First-principles data

At the RPA@r2SCAN level, trigonal IrLiS2 [P-3m1, #164] shows a formation energy from the elements of -0.91 eV atom⁻¹. At the v2-sregTM level, HfVCr2N2 [Amm2] (on the lattice of HfVMo2N2) (remark: doubtful) shows a N(E) within ~0.2 eV of EF of 0.806 states/eV per atom, a spin polarisation near the Fermi level of 11.48 % and a highest spin magnetic moment among all atomic sites of 1.880 μ_B. According to r²SCAN, HgGe2SnTe4 [Cmmm] has a formation energy from the elements of -0.06 eV atom⁻¹. According to GGA-PBEsol, tetragonal PbFe7 [I4/mmm, #139] has a N(E) within ~0.2 eV of EF of 0.762 states/eV per atom, a spin polarisation near the Fermi level of -20.25 %, a Voigt–Reuss–Hill shear modulus of 68.93 GPa, a Hill Young's modulus EH of 182.6 GPa, a stiffness matrix element C11 of 283.2 GPa and a stiffness matrix element C12 of 78.27 GPa.